Compound; Symmetry; System; Functional; Remark; Result; lab value
Ca2P2O7; C2/m; -; MACE-MPA-0+D3(BJ) (machine-learned potential); -; min. optical phonon freq. at Γ (imag. as negative) 88.36 cm-1; -
CdPbSe2; C2/m, monoclinic; -; r2SCAN; doubtful; "⟨ε∞⟩ 13.61; polarization-averaged long-wavelength refractive index 3.690"; -
HgSc2Se2Te2; C2, monoclinic; -1.5% (001) biaxial strain; r2SCAN; -; "longest Te–X distance (X = first-shell neighbor) 2.808 Å; ε⊥ (normal to the (001) plane) 1.445 %"; -
CsLiSeO4; F-43m, cubic; -; SevenNet-l3i5 (machine-learned potential); -; min. optical phonon freq. at Γ (imag. as negative) -84.80 cm-1; -
YGa3; Pm-3m, cubic; using the YAl3 cell parameters; LDA; -; "near-Fermi-level density of states (DOS, window half-width ≈ 0.2 eV) 0.394 states/eV per atom; Fermi velocity averaged over the Fermi surface 7.749 10⁵ m/s"; -
V3MoS5Se3; P3m1, trigonal; using the W3MoS5Se3 cell parameters; optB86b-vdW; -; "near-Fermi-level density of states (DOS, window half-width ≈ 0.4 eV) 0.392 states/eV per atom; spin polarization ratio near the Fermi energy -15.61 %; highest spin magnetic moment among all atomic sites 0.778 Bohr magnetons"; -
NiPt2Cu; Pmmm, orthorhombic; -; LDA; -; average volume per atom 12.8 A^3/atom; -
LaPdGa2Al4; P4/mmm, tetragonal; -; optB86b-vdW; -; average volume per atom 18.9 A^3/atom; -
MgCdZnO3; P3m1, trigonal; -; B1WC; -; calculated smallest valence-to-conduction band gap at the same k-point 1.821 eV; -
MgTl2O2; R-3m, rhombohedral; -; OFR2; -; me* 0.34 m_e; -
ε-bismuth oxide; -; -; MACE-MPA-0 (machine-learned potential); doubtful: it relaxed to a cell whose proportions differ from the given one's by over 8%; formation energy per atom -1.38 eV/atom; Bi2O3 (P21/c): formation enthalpy -573.9 kJ/mol
Mg5STe4; R3m; -; r2SCAN+rVV10; -; reciprocal of the direction-averaged inverse hole effective mass 0.543 m_e; -
BaPdCuGa; R3m, rhombohedral; -1.5% (0001) biaxial strain; r2SCAN; without LO-TO splitting; highest Γ-point phonon frequency 218 cm-1; -
ordered HgSe0.2Te0.8; Imm2, orthorhombic; using the Cd5SeTe4 cell parameters; HSE06; -; calculated energy band gap 0.00 eV; -
MgHg2Zn2Se5; I-4m2, tetragonal; -; HSE06; without LO-TO splitting; highest Γ-point phonon frequency 314 cm-1; -
MgAl2Se4; R-3m, rhombohedral; using the MgAl2S4 cell parameters; HSE06+D3(BJ); -; calculated energy band gap 2.11 eV; -
In2AlGa3N6; P1; -; PBE0; -; calculated smallest valence-to-conduction band gap at the same k-point 2.952 eV; -
Y6TeO12; R-3, rhombohedral; -; HSE06; -; formation energy per atom -3.26 eV/atom; -
Pb4SnS4Se; R-3m; -; GAM; -; formation energy per atom -0.41 eV/atom; -
In4AlGaP2As4; Cm; -0.75% biaxial strain in the (001) plane; PET-MAD-S 1.6+D3(BJ) (machine-learned potential); without LO-TO splitting; highest Γ-point phonon frequency 367 cm-1; -
NiAs-type IrSn; P63/mmc, hexagonal; 3 GPa; optB86b-vdW; -; min. optical phonon freq. at Γ (imag. as negative) 105.8 cm-1; -
Hf2AlSi2; Immm; -1.6% biaxial strain in the (010) plane; SG4; -; average volume per atom 16.2 A^3/atom; -
Ag2PSe4; I-42m; -; r2SCAN; -; near-Fermi-level density of states (DOS, window half-width ≈ 0.2 eV) 0.556 states/eV per atom; -
Pb4HgSTe4; R3m, rhombohedral; -; PBEsol; without LO-TO splitting; highest Γ-point phonon frequency 182 cm-1; -